Relaxed structures from a DFT study of Pd on Ge's site at the 90° Shockley partial in Ge (Fd-3m)

They can include metastable forms and reference structures, such as a clean host or a free molecule. Learned potentials proposed many of the starting structures, and made any amorphous part.

The defect in the dipole's cell (Ge575Pd), relaxed in r2SCAN:
576
Lattice="19.6782 -19.7375 0.0104 21.9969 19.7375 -0.0297 0 0 16.0607" pbc="T T T"
Ge 20.503 -16.855 0.011
Ge 22.784 -16.016 0.012
Ge 15.73 -13.569 0.009
Ge 22.695 -13.556 0.009
Ge 18.049 -12.739 0.012
Ge 24.974 -12.688 0.007
Ge 11.004 -10.307 0.014
Ge 18.02 -10.272 0.009
Ge 24.949 -10.243 0.006
Ge 20.342 -9.452 0.009
Ge 20.372 -6.991 0.011
Ge 27.271 -6.979 0.004
Ge 15.731 -6.162 0.004
Ge 22.695 -6.165 0.01
Ge 29.569 -6.164 0.003
Ge 8.613 -6.146 0.008
Ge 15.835 -3.691 0.005
Ge 22.799 -3.709 0.016
Ge 29.614 -3.692 0.038
Ge 3.828 -2.878 0.017
Ge 18.209 -2.882 0.007
Ge 25.12 -2.873 0.011
Ge 18.527 -0.429 0.013
Ge 25.445 -0.428 0.013
Ge 1.125 0.415 0.023
Ge 20.864 0.412 -0.002
Ge 35.513 2.816 -0.007
Ge 7.671 2.919 -0.005
Ge 21.156 2.865 0.008
Ge 14.358 3.02 0.018
Ge 30.587 3.551 0.03
Ge 23.505 3.691 0.008
Ge 37.818 3.702 -0.012
Ge 16.662 3.762 0.006
Ge 30.64 6.063 0.013
Ge 16.722 6.198 0.007
Ge 23.613 6.153 0.005
Ge 32.989 6.92 -0.014
Ge 19.028 7.003 0.001
Ge 25.957 6.958 0.006
Ge 25.987 9.432 -0.001
Ge 19.048 9.451 0
Ge 14.46 10.253 0.019
Ge 21.352 10.278 -0.007
Ge 28.317 10.254 0.008
Ge 14.432 12.685 0.046
Ge 21.316 12.735 -0.013
Ge 28.291 12.734 -0.006
Ge 16.718 13.506 -0.022
Ge 23.621 13.559 -0.014
Ge 23.523 16.021 -0.019
Ge 18.89 16.832 -0.026
Ge 31.934 -2.998 0.147
Ge 3.492 -0.414 0.077
Ge 7.949 0.45 0.071
Ge 13.925 0.642 0.277
Ge 32.444 -0.653 0.663
Ge 11.605 0.649 1.307
Ge 34.771 -0.621 1.703
Ge 11.042 3.002 1.842
Ge 12.197 -6.085 1.943
Ge 12.234 -3.578 1.876
Ge 8.716 7.071 1.937
Ge 17.041 -16.856 2.012
Ge 19.336 -16.016 2.019
Ge 19.232 -13.558 2.016
Ge 26.123 -13.523 1.999
Ge 14.501 -12.799 2.015
Ge 21.535 -12.732 2.015
Ge 14.5 -10.302 2.009
Ge 21.502 -10.274 2.013
Ge 28.377 -10.242 1.984
Ge 16.839 -9.466 2.019
Ge 30.687 -9.481 1.994
Ge 9.837 -9.442 2.023
Ge 23.805 -9.438 2.016
Ge 30.682 -7.055 2.001
Ge 16.874 -6.986 2.024
Ge 23.833 -6.987 2.016
Ge 9.844 -6.93 2.011
Ge 19.219 -6.172 2.021
Ge 26.141 -6.164 2.013
Ge 5.034 -3.69 2.031
Ge 19.325 -3.705 2.029
Ge 26.233 -3.712 2.013
Ge 35.224 -3.008 1.997
Ge 21.672 -2.878 2.021
Ge 7.356 -2.827 2.042
Ge 14.679 -2.817 1.99
Ge 21.934 -0.421 2.024
Ge 28.733 -0.425 1.974
Ge 17.494 0.42 2.044
Ge 24.284 0.409 1.996
Ge 39.352 0.416 1.959
Ge 4.263 2.888 2.013
Ge 17.721 2.876 2.018
Ge 24.646 2.855 2.016
Ge 34.162 3.523 1.992
Ge 27.046 3.622 2.001
Ge 20.043 3.7 2.017
Ge 6.507 3.771 1.979
Ge 13.272 3.898 1.999
Ge 34.156 6.045 1.989
Ge 27.128 6.109 2.003
Ge 20.148 6.157 2.01
Ge 13.299 6.304 2.01
Ge 29.488 6.911 2.035
Ge 15.611 7.031 2.014
Ge 22.468 6.988 2.009
Ge 29.507 9.418 2.013
Ge 15.613 9.458 2.021
Ge 22.501 9.451 2.005
Ge 17.906 10.277 2.007
Ge 24.823 10.272 2.003
Ge 17.866 12.721 1.999
Ge 24.797 12.741 1.998
Ge 20.153 13.552 1.995
Ge 27.116 13.578 2
Ge 20.051 16.004 1.982
Ge 22.33 16.843 1.985
Ge 22.006 19.306 1.986
Ge 32.977 -6.285 2.095
Ge 28.54 -2.892 2.061
Ge 15.179 -0.385 2.087
Ge 4.667 0.435 2.084
Ge 31.699 2.747 2.1
Ge 32.968 -3.865 2.152
Ge 7.082 -0.355 2.196
Ge 31.049 0.346 2.386
Ge 11.744 -0.356 3.612
Ge 35.771 0.354 3.796
Ge 11.132 -2.765 3.912
Ge 38.181 -0.439 3.918
Ge 9.885 3.856 3.862
Ge 9.871 6.28 3.922
Ge 20.51 -16.852 4.026
Ge 22.788 -16.011 4.03
Ge 15.727 -13.584 4.016
Ge 22.689 -13.56 4.023
Ge 18.047 -12.751 4.021
Ge 24.976 -12.728 4.018
Ge 11.006 -10.307 4.026
Ge 18.021 -10.284 4.021
Ge 24.938 -10.284 4.017
Ge 20.343 -9.461 4.021
Ge 27.23 -9.465 4.001
Ge 13.334 -9.431 4.008
Ge 20.377 -6.999 4.022
Ge 27.233 -7.039 4.013
Ge 13.351 -6.926 3.986
Ge 29.542 -6.309 4.011
Ge 22.696 -6.167 4.022
Ge 8.683 -6.058 4.029
Ge 15.713 -6.132 4.029
Ge 29.571 -3.906 4.026
Ge 36.339 -3.77 4.028
Ge 22.8 -3.71 4.023
Ge 15.788 -3.65 4.039
Ge 8.67 -3.535 4.023
Ge 3.799 -2.889 4.027
Ge 18.182 -2.866 4.038
Ge 25.121 -2.886 4.019
Ge 3.47 -0.424 4.03
Ge 25.336 -0.429 4.018
Ge 1.141 0.422 3.998
Ge 27.648 0.379 3.978
Ge 35.487 2.823 3.968
Ge 14.295 2.91 3.985
Ge 21.16 2.868 4.026
Ge 7.619 3.018 4.014
Ge 16.61 3.706 4.022
Ge 23.508 3.7 4.02
Ge 37.808 3.684 3.982
Ge 16.701 6.159 4.021
Ge 23.619 6.165 4.016
Ge 32.996 6.92 4.007
Ge 19.012 6.977 4.017
Ge 25.965 6.972 4.007
Ge 12.158 7.077 4.011
Ge 19.039 9.429 4.011
Ge 12.152 9.498 4.016
Ge 26.003 9.453 4.005
Ge 14.47 10.24 4.037
Ge 21.342 10.264 4.013
Ge 28.34 10.292 4.01
Ge 21.307 12.723 4.004
Ge 28.338 12.789 4.003
Ge 16.722 13.524 4.015
Ge 23.61 13.546 4.003
Ge 23.504 16.006 3.994
Ge 18.906 16.846 3.989
Ge 18.487 -0.412 4.101
Ge 14.04 0.446 4.069
Ge 20.85 0.415 4.06
Ge 28.156 2.807 4.053
Ge 30.603 3.566 4.139
Ge 30.643 6.073 4.076
Ge 14.454 12.66 4.067
Ge 31.801 -3.011 4.162
Ge 8.048 0.629 4.299
Ge 31.23 -0.658 4.68
Ge 10.358 0.641 5.343
Ge 28.925 -0.651 5.756
Ge 34.909 -0.451 5.915
Ge 39.353 0.409 5.928
Ge 10.92 2.984 5.872
Ge 17.017 -16.864 6.024
Ge 19.319 -16.029 6.032
Ge 19.223 -13.568 6.032
Ge 26.121 -13.511 6.04
Ge 14.554 -12.742 6.024
Ge 21.527 -12.742 6.032
Ge 14.528 -10.263 6.013
Ge 21.492 -10.285 6.032
Ge 28.384 -10.258 6.002
Ge 23.795 -9.457 6.025
Ge 30.685 -9.463 6.035
Ge 9.838 -9.445 6.035
Ge 16.861 -9.447 6.026
Ge 16.892 -6.977 6.025
Ge 23.817 -7.01 6.03
Ge 30.684 -7.043 6.04
Ge 9.844 -6.939 6.033
Ge 19.234 -6.167 6.029
Ge 26.123 -6.205 6.022
Ge 12.193 -6.091 6.011
Ge 26.185 -3.769 6.028
Ge 5.014 -3.712 6.025
Ge 19.344 -3.706 6.032
Ge 12.222 -3.588 5.988
Ge 28.488 -3.026 6.007
Ge 21.692 -2.876 6.034
Ge 35.175 -2.921 6.011
Ge 7.316 -2.824 6.018
Ge 24.31 0.42 6.043
Ge 4.267 2.899 6.027
Ge 17.707 2.87 6.037
Ge 24.634 2.872 6.035
Ge 13.23 3.748 6
Ge 20.039 3.693 6.034
Ge 27.005 3.687 6.036
Ge 34.315 3.663 6.015
Ge 6.517 3.792 6.043
Ge 34.232 6.14 6.009
Ge 13.264 6.196 6.007
Ge 20.145 6.155 6.028
Ge 27.111 6.153 6.028
Ge 8.73 7.047 5.958
Ge 15.576 6.983 6.028
Ge 22.47 6.978 6.027
Ge 29.465 6.963 6.047
Ge 15.597 9.42 6.039
Ge 22.5 9.441 6.021
Ge 29.498 9.45 6.026
Ge 17.897 10.244 6.017
Ge 24.824 10.253 6.02
Ge 17.872 12.687 6.008
Ge 24.791 12.724 6.011
Ge 20.151 13.552 6.009
Ge 27.107 13.558 6.009
Ge 20.063 16.011 6.001
Ge 22.343 16.848 6.003
Ge 22.039 19.316 5.974
Ge 32.984 -6.273 6.075
Ge 32.961 -3.852 6.116
Ge 14.635 -2.815 6.073
Ge 6.799 -0.385 6.127
Ge 21.979 -0.423 6.051
Ge 4.494 0.43 6.064
Ge 17.325 0.426 6.115
Ge 31.993 2.797 6.12
Ge 14.897 -0.347 6.213
Ge 32.63 0.382 6.366
Ge 10.226 -0.389 7.622
Ge 27.947 0.34 7.842
Ge 10.851 -2.802 7.917
Ge 36.046 0.381 7.898
Ge 9.887 3.843 7.913
Ge 20.501 -16.856 8.043
Ge 22.782 -16.018 8.043
Ge 15.737 -13.564 8.038
Ge 22.693 -13.56 8.04
Ge 18.055 -12.735 8.042
Ge 24.972 -12.693 8.038
Ge 11.01 -10.296 8.044
Ge 18.023 -10.268 8.04
Ge 24.947 -10.25 8.036
Ge 13.347 -9.453 8.023
Ge 20.345 -9.448 8.039
Ge 27.248 -9.432 8.01
Ge 13.38 -6.965 8.002
Ge 20.378 -6.986 8.042
Ge 27.271 -6.993 8.029
Ge 15.735 -6.158 8.035
Ge 22.703 -6.161 8.039
Ge 29.579 -6.196 8.043
Ge 8.612 -6.146 8.039
Ge 29.619 -3.755 8.046
Ge 36.332 -3.799 7.992
Ge 8.527 -3.668 8.028
Ge 15.839 -3.688 8.039
Ge 22.813 -3.699 8.045
Ge 3.829 -2.879 8.049
Ge 18.214 -2.879 8.042
Ge 25.147 -2.878 8.037
Ge 25.53 -0.433 7.975
Ge 38.346 -0.437 7.97
Ge 28.215 2.804 7.992
Ge 35.529 2.819 8.021
Ge 7.67 2.919 8.026
Ge 21.16 2.865 8.047
Ge 14.355 3.022 8.049
Ge 23.509 3.691 8.05
Ge 37.829 3.707 8.018
Ge 16.66 3.763 8.039
Ge 30.652 6.091 8.034
Ge 16.721 6.199 8.039
Ge 23.614 6.154 8.042
Ge 9.863 6.266 7.968
Ge 33.002 6.936 8.014
Ge 12.16 7.043 8.013
Ge 19.027 7.005 8.034
Ge 25.959 6.953 8.049
Ge 25.988 9.429 8.038
Ge 12.156 9.466 8.021
Ge 19.048 9.452 8.031
Ge 14.463 10.244 8.045
Ge 21.352 10.279 8.027
Ge 28.317 10.256 8.039
Ge 21.316 12.736 8.019
Ge 28.29 12.736 8.024
Ge 16.724 13.503 8.006
Ge 23.621 13.559 8.019
Ge 23.524 16.021 8.015
Ge 18.901 16.833 8.003
Ge 3.49 -0.414 8.111
Ge 18.54 -0.428 8.059
Ge 1.122 0.414 8.059
Ge 7.946 0.449 8.101
Ge 20.885 0.412 8.054
Ge 30.625 3.592 8.052
Ge 14.44 12.671 8.069
Ge 31.93 -2.999 8.152
Ge 13.921 0.644 8.309
Ge 32.512 -0.654 8.62
Ge 11.601 0.65 9.338
Ge 34.795 -0.64 9.716
Ge 12.234 -3.577 9.906
Ge 11.04 3.003 9.873
Ge 17.042 -16.855 10.048
Ge 19.234 -13.557 10.047
Ge 26.123 -13.523 10.031
Ge 14.509 -12.791 10.045
Ge 21.537 -12.729 10.045
Ge 14.506 -10.295 10.04
Ge 21.505 -10.271 10.044
Ge 28.375 -10.242 10.016
Ge 30.684 -9.479 10.039
Ge 23.808 -9.434 10.044
Ge 30.678 -7.055 10.047
Ge 23.841 -6.981 10.046
Ge 9.844 -6.929 10.041
Ge 26.15 -6.158 10.036
Ge 12.198 -6.083 9.974
Ge 26.257 -3.702 10.048
Ge 35.233 -3.025 10.017
Ge 14.679 -2.816 10.021
Ge 28.843 -0.435 9.961
Ge 24.422 0.393 10.028
Ge 39.355 0.416 10.012
Ge 24.676 2.849 10.047
Ge 4.262 2.888 10.044
Ge 34.182 3.539 10.018
Ge 6.507 3.771 10.011
Ge 13.27 3.9 10.031
Ge 27.144 6.097 10.049
Ge 34.166 6.058 10.017
Ge 20.147 6.16 10.042
Ge 13.298 6.306 10.043
Ge 15.609 7.033 10.046
Ge 22.468 6.988 10.044
Ge 8.715 7.072 9.971
Ge 29.509 9.422 10.043
Ge 22.501 9.451 10.038
Ge 17.905 10.278 10.038
Ge 24.824 10.271 10.038
Ge 17.866 12.722 10.031
Ge 24.797 12.741 10.031
Ge 20.153 13.554 10.028
Ge 27.116 13.577 10.032
Ge 20.051 16.005 10.015
Ge 22.33 16.845 10.019
Ge 22.008 19.307 10.03
Ge 19.337 -16.015 10.052
Ge 16.844 -9.46 10.05
Ge 9.84 -9.44 10.054
Ge 16.881 -6.98 10.055
Ge 32.98 -6.303 10.11
Ge 19.228 -6.167 10.053
Ge 32.98 -3.89 10.143
Ge 5.033 -3.69 10.063
Ge 19.339 -3.7 10.061
Ge 21.693 -2.874 10.056
Ge 28.575 -2.898 10.059
Ge 7.355 -2.828 10.073
Ge 15.177 -0.384 10.118
Ge 22.019 -0.424 10.058
Ge 4.666 0.435 10.117
Ge 17.493 0.422 10.078
Ge 31.727 2.781 10.115
Ge 17.72 2.879 10.051
Ge 27.077 3.596 10.052
Ge 20.043 3.702 10.051
Ge 29.497 6.915 10.065
Ge 15.612 9.46 10.054
Ge 7.081 -0.355 10.227
Ge 31.155 0.372 10.318
Ge 11.741 -0.357 11.641
Ge 35.723 0.341 11.841
Ge 11.13 -2.766 11.941
Ge 9.885 3.856 11.894
Ge 15.724 -13.587 12.049
Ge 24.977 -12.723 12.049
Ge 24.94 -10.276 12.048
Ge 27.231 -9.455 12.032
Ge 13.337 -9.428 12.038
Ge 27.234 -7.022 12.046
Ge 13.353 -6.923 12.016
Ge 38.151 -0.44 11.96
Ge 1.143 0.424 12.037
Ge 35.476 2.816 12.005
Ge 14.293 2.909 12.014
Ge 7.619 3.018 12.045
Ge 23.521 3.689 12.048
Ge 37.801 3.68 12.015
Ge 23.625 6.157 12.045
Ge 9.871 6.28 11.954
Ge 33.005 6.926 12.037
Ge 19.01 6.981 12.047
Ge 25.973 6.961 12.042
Ge 12.158 7.076 12.046
Ge 19.037 9.432 12.041
Ge 26.007 9.447 12.038
Ge 21.341 10.266 12.044
Ge 28.343 10.287 12.043
Ge 21.306 12.724 12.036
Ge 28.338 12.787 12.035
Ge 16.719 13.52 12.048
Ge 23.609 13.549 12.035
Ge 23.502 16.008 12.027
Ge 18.899 16.848 12.021
Ge 20.511 -16.85 12.059
Ge 22.79 -16.008 12.061
Ge 22.69 -13.556 12.054
Ge 18.046 -12.751 12.053
Ge 11.01 -10.303 12.056
Ge 18.023 -10.283 12.053
Ge 20.346 -9.458 12.052
Ge 20.383 -6.996 12.054
Ge 29.531 -6.266 12.054
Ge 22.705 -6.162 12.054
Ge 8.683 -6.059 12.06
Ge 15.715 -6.13 12.059
Ge 29.579 -3.841 12.07
Ge 36.334 -3.776 12.059
Ge 22.819 -3.707 12.058
Ge 15.791 -3.648 12.068
Ge 8.67 -3.536 12.053
Ge 31.849 -3.028 12.145
Ge 3.798 -2.889 12.06
Ge 18.187 -2.865 12.065
Ge 25.148 -2.884 12.062
Ge 3.471 -0.423 12.065
Ge 18.505 -0.412 12.122
Ge 25.48 -0.442 12.087
Ge 27.871 0.284 12.072
Ge 14.035 0.446 12.097
Ge 20.88 0.412 12.076
Ge 28.227 2.777 12.12
Ge 21.17 2.867 12.052
Ge 16.607 3.709 12.052
Ge 30.655 6.082 12.104
Ge 16.699 6.163 12.052
Ge 12.151 9.497 12.052
Ge 14.467 10.244 12.069
Ge 14.449 12.664 12.098
Ge 30.636 3.581 12.168
Ge 8.049 0.629 12.33
Ge 31.181 -0.71 12.534
Ge 10.359 0.64 13.374
Ge 34.805 -0.474 13.948
Ge 10.921 2.983 13.902
Ge 14.524 -10.269 14.044
Ge 28.383 -10.252 14.033
Ge 12.192 -6.093 14.041
Ge 12.221 -3.589 14.016
Ge 35.166 -2.929 14.043
Ge 7.317 -2.824 14.049
Pd 29.185 -0.478 13.955
Ge 39.337 0.407 13.961
Ge 13.231 3.744 14.03
Ge 34.221 6.128 14.042
Ge 13.266 6.191 14.037
Ge 8.73 7.05 13.988
Ge 22.501 9.44 14.048
Ge 17.896 10.245 14.049
Ge 24.824 10.256 14.046
Ge 17.869 12.688 14.041
Ge 24.792 12.726 14.039
Ge 20.148 13.553 14.04
Ge 27.108 13.557 14.04
Ge 20.056 16.012 14.032
Ge 22.337 16.849 14.034
Ge 22.029 19.317 14.007
Ge 17.014 -16.864 14.057
Ge 19.318 -16.026 14.063
Ge 19.225 -13.564 14.064
Ge 26.121 -13.507 14.07
Ge 14.545 -12.75 14.056
Ge 21.532 -12.734 14.063
Ge 21.501 -10.272 14.063
Ge 16.858 -9.45 14.057
Ge 30.68 -9.453 14.066
Ge 9.838 -9.449 14.066
Ge 23.808 -9.435 14.056
Ge 16.891 -6.98 14.054
Ge 23.838 -6.978 14.063
Ge 30.673 -7.027 14.069
Ge 9.844 -6.942 14.064
Ge 32.975 -6.266 14.109
Ge 19.233 -6.169 14.058
Ge 26.154 -6.157 14.059
Ge 32.948 -3.847 14.148
Ge 5.015 -3.712 14.056
Ge 19.345 -3.707 14.059
Ge 26.256 -3.694 14.078
Ge 21.693 -2.876 14.062
Ge 14.634 -2.816 14.101
Ge 28.553 -2.84 14.055
Ge 21.997 -0.425 14.069
Ge 4.499 0.432 14.095
Ge 17.324 0.426 14.131
Ge 24.338 0.404 14.069
Ge 4.269 2.901 14.057
Ge 17.707 2.87 14.062
Ge 24.644 2.858 14.062
Ge 34.294 3.648 14.051
Ge 20.04 3.693 14.056
Ge 27.022 3.653 14.076
Ge 6.519 3.794 14.073
Ge 27.12 6.133 14.059
Ge 20.145 6.155 14.054
Ge 15.575 6.988 14.06
Ge 22.471 6.977 14.052
Ge 29.47 6.951 14.081
Ge 15.595 9.427 14.073
Ge 29.499 9.442 14.059
Ge 6.802 -0.385 14.158
Ge 14.896 -0.347 14.236
Ge 31.966 2.776 14.16
Ge 32.455 0.325 14.407
Ge 10.228 -0.389 15.653
Ge 10.852 -2.803 15.947
Ge 27.836 0.219 15.868
Ge 35.987 0.375 15.911
Ge 9.888 3.843 15.943
Ge 27.251 -9.425 16.041
Ge 13.376 -6.97 16.031
Ge 36.319 -3.796 16.031
Ge 38.306 -0.441 15.991
Ge 28.179 2.722 16.037
Ge 9.864 6.266 15.997
Ge 12.162 7.04 16.039
Ge 12.158 9.463 16.044
Ge 13.341 -9.46 16.054
Ge 8.528 -3.668 16.058
